Simulation summary

1. O18 Sc2 Se6 Sr3 (R-3c): r2SCAN valence-band separation Ev1 − Ev2 0.00 eV
2. C14H20N2S2 (P21/c): r²SCAN+rVV10 valence-band separation Ev1 − Ev2 0.00 eV
3. RbAl(SO4)2 (C2/m): r2SCAN valence-band separation Ev1 − Ev2 0.19 eV
4. BaSm2ZnO5 (Pnma): r2SCAN valence-band separation Ev1 − Ev2 0.00 eV
5. Cd1 Sc2 Se4 (Fd-3m): r²SCAN+rVV10 valence-band separation Ev1 − Ev2 0.00 eV
6. C14H15N3OS2 (P-1): r²SCAN+rVV10 valence-band separation Ev1 − Ev2 0.00 eV
7. Sr2O(SO4) (C2/m): r2SCAN valence-band separation Ev1 − Ev2 0.83 eV
8. C30H38S12 (P-1): r²SCAN+rVV10 valence-band separation Ev1 − Ev2 0.27 eV
9. Cs2 O12 Sn1 Te3 (R-3m): r2SCAN valence-band separation Ev1 − Ev2 0.00 eV
10. F1 H3 Mg1 Rb2 (Immm): r2SCAN valence-band separation Ev1 − Ev2 0.68 eV
11. C7H11N3O (P21/m): r²SCAN+rVV10 valence-band separation Ev1 − Ev2 0.00 eV
12. Cd1 In1 Li1 O3 (P21/m): r2SCAN valence-band separation Ev1 − Ev2 0.00 eV
13. CaTi(PO4)2 (C2/c): r2SCAN valence-band separation Ev1 − Ev2 0.00 eV
14. Be1 Rb1 S3 Tm1 (Cmcm): r2SCAN valence-band separation Ev1 − Ev2 0.00 eV
15. C20H16Cl2O4S2 (P-1): r²SCAN+rVV10 valence-band separation Ev1 − Ev2 0.09 eV
16. Ge1 In4 Sb2 Te1 (I-42m): r²SCAN+rVV10 valence-band separation Ev1 − Ev2 0.00 eV
17. C10H10N2 (P21): r²SCAN+rVV10 valence-band separation Ev1 − Ev2 0.00 eV
18. Ba3Pb2(BO3)3Br (C2221): r2SCAN valence-band separation Ev1 − Ev2 0.26 eV
19. Ho3 Li4 Pm1 Te8 (R-3m): r²SCAN+rVV10 valence-band separation Ev1 − Ev2 0.00 eV
20. Ba4 H1 P1 S2 (Imma): r²SCAN+rVV10 valence-band separation Ev1 − Ev2 0.22 eV
21. Co1 H8 Li5 (Cmmm): r2SCAN valence-band separation Ev1 − Ev2 0.06 eV
22. Br6 Fr2 K1 Y1 (Fm-3m): r²SCAN+rVV10 valence-band separation Ev1 − Ev2 0.00 eV
23. Pb5SeS4 (C2/m): r²SCAN+rVV10 valence-band separation Ev1 − Ev2 0.63 eV
24. C13H8BrN3O (P-1): r²SCAN+rVV10 valence-band separation Ev1 − Ev2 0.00 eV
25. Ca1 Cu1 Lu1 Se3 (Cmcm): r2SCAN valence-band separation Ev1 − Ev2 0.00 eV
26. K3 O7 Sc1 Si2 (P63/mmc): r2SCAN valence-band separation Ev1 − Ev2 0.00 eV
27. Br5 Cs4 Rb1 (I4/mmm): r²SCAN+rVV10 valence-band separation Ev1 − Ev2 0.00 eV
28. Cs1 F3 Zn1 (P63/mmc): r2SCAN valence-band separation Ev1 − Ev2 0.00 eV
29. Ca2 Na1 O4 Tl1 (Imma): r2SCAN valence-band separation Ev1 − Ev2 0.08 eV
30. Rb2KLuI6 (Fm-3m): r²SCAN+rVV10 valence-band separation Ev1 − Ev2 0.00 eV
31. Ca2 Mg1 O8 Ra1 Si2 (P-3): r2SCAN valence-band separation Ev1 − Ev2 0.06 eV
32. As1 Cs1 Mg1 (P4/nmm): r²SCAN+rVV10 valence-band separation Ev1 − Ev2 0.00 eV